DFT results

## Ti3V3Pt2 [Pmm2]
r²SCAN results
ρλ product along the least favorable axis: 40.1 ×10⁻¹⁶ Ω m²

## intermetallic TiRhIr2 [P4/mmm, #123]
r²SCAN results
Ti 3d orbital occupancy per atom: 2.8
centre of gravity of the occupied Ti 3d states with respect to the Fermi energy: -2.50 eV
Rh 4d orbital occupancy per atom: 8.2
centre of gravity of the occupied Rh 4d states with respect to the Fermi energy: -2.98 eV
Ir 5d orbital occupancy per atom: 7.9
centre of gravity of the occupied Ir 5d states with respect to the Fermi energy: -3.21 eV